Computed values

Formula, System, Method, Remark, "Energy of removal at the most favourable site found, using surface ligands where any are needed [eV]"
Si(111)-H surface (one H on each top Si atom) at an adsorbed HCl coverage of 3.5 per nm², "removal of one surface atom as SiCl4(g), surface area of 1.15 nm² per cell", HSE06//r²SCAN+rVV10, "not checked against measurements; a rebuilt layer, which a real surface needn't reach; an upper bound", 2.19
H/Cu(111) with 13.7 H atoms nm⁻² adsorbed on the originally clean surface, "removal of one surface atom as Cu(g), surface area of 0.66 nm² per cell", r²SCAN+rVV10, not checked against measurements; an upper bound, 5.09